First-principles data

Task: estimate the ωB97M-V//ωB97X-D3(BJ) result for the gas-phase dissociation CuCp(PF3)⁻ → Cu(PF3)⁻ + Cp (remark: not checked against measurements).
Answer: fragmentation energy at 0 K 2.80 eV

Q: What does ωB97M-V//ωB97X-D3(BJ) give for the gas-phase reaction AlH⁻ → Al⁻ + H (remark: not checked against measurements; more diffuse functions might bind the anion more)?
A: The fragmentation energy at 0 K is 2.85 eV.

Task: estimate the ωB97M-V//ωB97X-D3(BJ) result for the O⁻ + WBr dissociation channel of isolated WOBr⁻ (remark: not checked against measurements; a ground state's spin is unsure).
Answer: fragmentation energy at 0 K 7.95 eV

Q: What does ωB97M-V//ωB97X-D3(BJ) give for the gas-phase dissociation NCl2Br⁻ (much stretched) → NCl2 + Br⁻ (remark: not checked against measurements)?
A: The fragmentation energy at 0 K is 0.23 eV.

Q: What does ωB97M-V//ωB97X-D3(BJ) give for the gas-phase dissociation CuH(acac)⁻ → CuH⁻ + acac (acac: acetylacetonato) (remark: not checked against measurements; the double hybrid and the other functionals disagree)?
A: The fragmentation energy at 0 K is 4.14 eV.

Q: What does ωB97M-V//ωB97X-D3(BJ) give for the gas-phase dissociation InH2(OiPr)⁻ → InH(OiPr) + H⁻ (remark: not checked against measurements)?
A: The fragmentation energy at 0 K is 2.92 eV.

Task: estimate the ωB97M-V//ωB97X-D3(BJ) result for the gas-phase dissociation PhCN⁻ → Ph⁻ + CN (parent molecule: benzonitrile) (remark: not checked against measurements).
Answer: fragmentation energy at 0 K 4.99 eV

Q: What does ωB97M-V//ωB97X-D3(BJ) give for the F⁻ + TaFCl3 dissociation channel of isolated TaF2Cl3⁻ (remark: not checked against measurements)?
A: The fragmentation energy at 0 K is 4.62 eV.